Calculated properties

HSE06 run on alpha′-Ag3In (Pm-3m), +3.6% uniaxial strain along [111] finished: D(E) averaged from about 0.2 eV below to about 0.2 eV above EF = 0.251 states/eV per atom, mean carrier speed at the Fermi energy = 14.33 10⁵ m/s
LDA run on Heusler UNi₂In finished: D(E) averaged from about 0.2 eV below to about 0.2 eV above EF = 1.451 states/eV per atom, mean carrier speed at the Fermi energy = 1.924 10⁵ m/s
WC run on hexagonal Ge₂Si (P6₃/mmc, no. 194) finished: D(E) averaged from about 0.2 eV below to about 0.2 eV above EF = 0.426 states/eV per atom
mBEEF run on Pd6Te (R-3m) finished: D(E) averaged from about 0.2 eV below to about 0.2 eV above EF = 0.601 states/eV per atom
HSE06 run on delafossite RhPdO₂ finished: D(E) averaged from about 0.2 eV below to about 0.2 eV above EF = 0.090 states/eV per atom
SCAN+rVV10 run on CuHgF5 (C2/m) finished: D(E) averaged from about 0.2 eV below to about 0.2 eV above EF = 0.206 states/eV per atom, spin polarization around the Fermi energy = 28.80 %, highest spin moment of any atom = 1.161 μ_B
HSE12s run on trigonal CoIrNiSi₆ (P3m1, no. 156) finished: D(E) averaged from about 0.2 eV below to about 0.2 eV above EF = 0.176 states/eV per atom
r2SCAN run on rhombohedral La₄Ag₂CdGa (R3̄m, no. 166) finished: D(E) averaged from about 0.2 eV below to about 0.2 eV above EF = 1.112 states/eV per atom
HSE06 run on FeCo2PtNi4 (Pmmm) finished: D(E) averaged from about 0.2 eV below to about 0.2 eV above EF = 0.247 states/eV per atom, spin polarization around the Fermi energy = -40.03 %, highest spin moment of any atom = 3.398 μ_B
HSE06 run on tetragonal Ag₂CuAl₃ (P4/mmm, no. 123) finished: D(E) averaged from about 0.2 eV below to about 0.2 eV above EF = 0.296 states/eV per atom
HSE12s run on monoclinic TiPtRu₂ (P2₁/m, no. 11) finished: D(E) averaged from about 0.2 eV below to about 0.2 eV above EF = 0.669 states/eV per atom
LDA run on trigonal TaTi₂Se₄Te₂ (P3m1, no. 156), +1% biaxial strain in the (0001) plane (remark: doubtful: the average over energy may be far from the value at the Fermi level itself, and can even change the other way) finished: D(E) averaged from about 0.2 eV below to about 0.2 eV above EF = 0.887 states/eV per atom
LDA run on cubic vanadium (V) (Im3̄m, no. 229), +2.25% uniaxial strain along [111] finished: D(E) averaged from about 0.2 eV below to about 0.2 eV above EF = 1.721 states/eV per atom, mean carrier speed at the Fermi energy = 4.095 10⁵ m/s, strain energy = 0.912 meV atom⁻¹, stress along the uniaxial loading direction (positive for tension) = 1.361 GPa
WC run on Cu3AsSe4 (I-42m) finished: D(E) averaged from about 0.2 eV below to about 0.2 eV above EF = 0.342 states/eV per atom
HSE06 run on tetragonal VSiP (P4/nmm, no. 129), on the lattice of TaSiP finished: D(E) averaged from about 0.2 eV below to about 0.2 eV above EF = 0.128 states/eV per atom
r2SCAN run on hexagonal Ni₂Co₃In₃ (P6̄2m, no. 189) finished: D(E) averaged from about 0.2 eV below to about 0.2 eV above EF = 0.513 states/eV per atom, spin polarization around the Fermi energy = -29.08 %, highest spin moment of any atom = 1.695 μ_B
r2SCAN run on tetragonal SrCu₄Ge₃ (P4/mmm, no. 123), on the lattice of SrAg4Ge3 finished: D(E) averaged from about 0.2 eV below to about 0.2 eV above EF = 0.448 states/eV per atom
AM05 run on orthorhombic TiGe₃ (Cmcm, no. 63) finished: D(E) averaged from about 0.2 eV below to about 0.2 eV above EF = 0.398 states/eV per atom
PBEsol run on tetragonal MgRhCo₂C (P4/mmm, no. 123), +2.25% biaxial strain in the (001) plane finished: D(E) averaged from about 0.2 eV below to about 0.2 eV above EF = 0.650 states/eV per atom, spin polarization around the Fermi energy = -61.50 %, highest spin moment of any atom = 0.543 μ_B, magnetocrystalline anisotropy energy (MAE, easy axis positive) = -0.046 meV atom⁻¹, Ku = -0.634 MJ/m³, orbital magnetic moment μL of the most magnetic species = 0.004 μ_B
r2SCAN-L run on hexagonal Hf₃Pd₂Al₃ (P6̄2m, no. 189), -2% uniaxial strain along [1-100] finished: D(E) averaged from about 0.2 eV below to about 0.2 eV above EF = 0.557 states/eV per atom, strain energy = 1.780 meV atom⁻¹, stress along the uniaxial loading direction (positive for tension) = -1.768 GPa
PBEsol run on orthorhombic MnFeCo₂Ni (Fmm2, no. 42) finished: D(E) averaged from about 0.2 eV below to about 0.2 eV above EF = 1.492 states/eV per atom, spin polarization around the Fermi energy = -14.81 %, highest spin moment of any atom = 2.204 μ_B
AM05 run on Rh4Cu2In2BC (I4/mmm), +2.25% shear strain between [110] and [001] finished: D(E) averaged from about 0.2 eV below to about 0.2 eV above EF = 0.332 states/eV per atom
HSE06 run on A15 V₃Pd, +1.5% uniaxial strain along [111], other dimensions held finished: D(E) averaged from about 0.2 eV below to about 0.2 eV above EF = 1.156 states/eV per atom, strain energy = 3.174 meV atom⁻¹, stress along the uniaxial loading direction (positive for tension) = 4.694 GPa
PBEsol run on MoSi2-type Ti₂Pd (I4/mmm, no. 139), +0.75% shear strain between [100] and [001] finished: D(E) averaged from about 0.2 eV below to about 0.2 eV above EF = 0.620 states/eV per atom, mean carrier speed at the Fermi energy = 4.234 10⁵ m/s, strain energy = 0.216 meV atom⁻¹, shear stress = 0.681 GPa